Calculated properties

| crystal | system | functional | remark | F 1s core-level shift with respect to W-bound F in gaseous WF6 [eV] |
|---|---|---|---|---|
| hydroxyl-covered (0001) face of alpha-Al2O3 bearing 15.3 bridged OH groups per square nanometre | F atom (bonded to W; accepting an H bond from O; one of 5 alike) of intact adsorbed WF6, adsorbed at a surface density of 0.73 × 10¹⁴ per cm² | HSE06 ΔSCF on r2SCAN+rVV10 geometries | not checked against measurements; a bond of the surface opens; less sure, as electrons probably drifted into a level that the hole pulls down | -4.08 |